First-principles data

We ran DFT (r2SCAN) on Ru5ScY4 (No. 123) and found that its N_4d(E_F) of Y in states/(eV·Y atom) is 0.38, its N_3d(E_F) of Sc in states/(eV·Sc atom) is 0.36 and its N_4d(E_F) of Ru in states/(eV·Ru atom) is 0.73.

When Hf3Cu4Ga2 (C2/m) is calculated with DFT (r2SCAN), the N_5d(E_F) of Hf in states/(eV·Hf atom) is 1.01, the N_3d(E_F) of Cu in states/(eV·Cu atom) is 0.15, the N_4s(E_F) of Ga in states/(eV·Ga atom) is 0.010 and the N_4p(E_F) of Ga in states/(eV·Ga atom) is 0.28.

When As2BiHf4Sb (No. 187) is calculated with DFT (r2SCAN), the N_4p(E_F) of As in states/(eV·As atom) is 0.020.

We ran r²SCAN+rVV10 on Sr3TlBi2 (Immm) and found that its N_4d(E_F) of Sr in states/(eV·Sr atom) is 0.074, its N_6s(E_F) of Tl in states/(eV·Tl atom) is 0.039, its N_6p(E_F) of Tl in states/(eV·Tl atom) is 0.32, its N_6s(E_F) of Bi in states/(eV·Bi atom) is 0.003 and its N_6p(E_F) of Bi in states/(eV·Bi atom) is 0.076.

We ran DFT (r2SCAN) on B2BaRh2 (No. 70) and found that its N_5d(E_F) of Ba in states/(eV·Ba atom) is 0.22, its N_4d(E_F) of Rh in states/(eV·Rh atom) is 0.18 and its N_2p(E_F) of B in states/(eV·B atom) is 0.23.

We ran r²SCAN+rVV10 on Ag3InSb4Sr2 (No. 115) and found that its N_4d(E_F) of Sr in states/(eV·Sr atom) is 0.10, its N_4d(E_F) of Ag in states/(eV·Ag atom) is 0.032, its N_5s(E_F) of In in states/(eV·In atom) is 0.21, its N_5p(E_F) of In in states/(eV·In atom) is 0.14, its N_5s(E_F) of Sb in states/(eV·Sb atom) is 0.039 and its N_5p(E_F) of Sb in states/(eV·Sb atom) is 0.25.

We ran DFT (r2SCAN) on Al7Pt4Y3 (No. 12) and found that its N_4d(E_F) of Y in states/(eV·Y atom) is 0.68, its N_5d(E_F) of Pt in states/(eV·Pt atom) is 0.20 and its N_3p(E_F) of Al in states/(eV·Al atom) is 0.35.

We ran r²SCAN+U+rVV10 on Br6NaNiRb2 (No. 166) and found that its N_3d(E_F) of Ni in states/(eV·Ni atom) is 0.18 and its N_4p(E_F) of Br in states/(eV·Br atom) is 0.85.